Q: What does harmonic transition-state theory on rev-vdW-DF2 give for the reaction Ru(acac)2(CO)2* → Ru(CH3C(O)CHC(CH2)O)(acac)(CO)2* + H* on Ru(0001) precovered with 12.6 Si per nm² (1.59 nm² cell, acac: acetylacetonate) (remark: this method missed its lab check on clean surfaces' barriers; the surface itself rearranges; an adsorbed state may be short-lived; the layer has a lower arrangement that the search missed; the barrier may be far too high, as the path may not begin at the reactant's lowest pose; the layer rearranges into a lower form than its reference; the search may have missed a lower arrangement of the layer; only an estimate, as no saddle converged; may be too fast, as any rise to the separated fragments isn't counted)?
A: The log10(k1/s⁻¹), forward step, T = 200 °C is 5.6, the log10(k1/s⁻¹), forward step, T = 300 °C is 6.4 and the log10(k1/s⁻¹), forward step, T = 400 °C is 7.0.

Q: What does harmonic transition-state theory on r2SCAN+rVV10//rev-vdW-DF2 give for the loss of one H atom from adsorbed CH3CHC to the Mo(321) surface, leaving CH2CHC* and H* (remark: the same calculation in rev-vdW-DF2 missed its lab check on barriers)?
A: The log10(k1/s⁻¹), forward step, T = 200 °C is 11.8, the log10(k1/s⁻¹), forward step, T = 300 °C is 12.0, the log10(k1/s⁻¹), forward step, T = 400 °C is 12.2 and the log10 of the site-normalized backward rate constant in s⁻¹ at unit coverages, 300 °C is 3.4.